Task: estimate the rigid-ion Morse (force field) result for ZrAl2SrO6 [No. 155] (remark: without LO-TO splitting).
Answer: ω_max(Γ) 903 cm⁻¹

Q: What does hybrid DFT (HSE06) give for WY2 [No. 139] (remark: without LO-TO splitting)?
A: The ω_max(Γ) is 184 cm⁻¹.

Task: estimate the SevenNet-l3i5 (machine-learned potential) result for MgCu2GeTe4 [Amm2] (remark: without LO-TO splitting).
Answer: ω_max(Γ) 256 cm⁻¹

Q: What does SevenNet-0+D3(BJ) (machine-learned potential) give for Sr2SI2 [No. 166] (remark: without LO-TO splitting)?
A: The ω_max(Γ) is 204 cm⁻¹.